When a Hf atom (bonded to 4 Cl, and to O of the surface) of intact adsorbed HfCl4 on α-cristobalite SiO2(101) with OSiMe3 and OH coverages of 2.4 and 2.4 nm⁻² (areal coverage of 0.61 per square nanometer) is calculated with PBEsol ΔSCF on r²SCAN+rVV10 geometries (remark: its lab check passed, but had no case like this; one of several forms of this termination; its calibration, in a metal, may not carry over; less sure for a transition metal in a compound), the BE(Hf 4f7/2) relative to E_vac of the surface prior to adsorption (single-line experimental calibration) is 22.28 eV.
We ran RPBE ΔSCF on r²SCAN+rVV10 geometries on a Hf atom (in C9H17HfN2; bonded to 2 N and 5 C, and to N of the surface) of the adsorbed product of the step HfCp(NMe2)3 → Hf(C5H5)(NMe2)2* + NMe2* on clean TiN(100) slab (areal coverage of 0.86 per square nanometer) (remark: its lab check passed, but had no case like this; the program warned about the relaxation's electronic state; its calibration, in a metal, may not carry over; the product may have lower forms; less sure for a transition metal in a compound) and found that its Hf 4f7/2 core-electron binding energy (CEBE) from E_F on a scale anchored to one measured line is 15.47 eV.
We ran PBEsol ΔSCF on r²SCAN+rVV10 geometries on a surface Hf atom (bonded to 5 F and O, and to O of the adsorbate; 0.8 Å below the adsorbate-free surface's top heavy atom) beside intact adsorbed acetylacetone (enol) on fluorinated monoclinic HfO2(-111), with 18.3 F per nm² (coverage 0.76 per nm²) (remark: its lab check passed, but had no case like this; the surface is metastable, as it has a lower form; its calibration, in a metal, may not carry over; a bond of the surface opens; less sure for a transition metal in a compound) and found that its BE(Hf 4f7/2) relative to E_vac of the surface prior to adsorption (single-line experimental calibration) is 25.05 eV.
When a Hf atom (bonded to 4 Cl, and to 2 O of the surface) of intact adsorbed HfCl4 on O(2×1)/Mo(110) with threefold-hollow adsorption at θ_O = 0.5 (areal coverage of 0.89 per square nanometer) is calculated with r²SCAN ΔSCF on r²SCAN+rVV10 geometries (remark: its lab check passed, but had no case like this; its calibration, in a metal, may not carry over; at best metastable, as a reacted form is lower; less sure for a transition metal in a compound), the Hf 4f7/2 core-electron binding energy (CEBE) from E_F on a scale anchored to one measured line is 16.76 eV.
We ran r²SCAN ΔSCF on r²SCAN+rVV10 geometries on a Hf atom (bonded to 4 F, and to 2 N of the surface) of intact adsorbed HfF4 on a-Si3N4 with 4.3 NH2/nm² and 4.3 NH/nm² (areal coverage of 0.86 per square nanometer) (remark: its lab check passed, but had no case like this; one small patch, and a learned potential made the glass; the surface is metastable, as it has a lower form; its calibration, in a metal, may not carry over; less sure for a transition metal in a compound) and found that its BE(Hf 4f7/2) relative to E_vac of the surface prior to adsorption (single-line experimental calibration) is 21.21 eV.
When a Hf atom (in C9H17HfN2; bonded to 2 N and 5 C, and to Si of the surface) of the adsorbed product of the step Si-H* + HfCp(NMe2)3 → Si-Hf(C5H5)(NMe2)2* + HNMe2 on Si(100)-(2×1) with two H atoms per dimer, one at each end (areal coverage of 0.85 per square nanometer) is calculated with HSE06 ΔSCF on r²SCAN+rVV10 geometries (remark: its lab check passed, but had no case like this; its calibration, in a metal, may not carry over; the product may have lower forms; less sure for a transition metal in a compound), the BE(Hf 4f7/2) relative to E_vac of the surface prior to adsorption (single-line experimental calibration) is 20.25 eV.